MnGa [R-3m] by HISS → mean density of states in a window of roughly ±0.4 eV centred on EF 0.388 states/eV per atom, spin polarization near EF -34.54 %, maximum atom-resolved spin moment 3.916 μB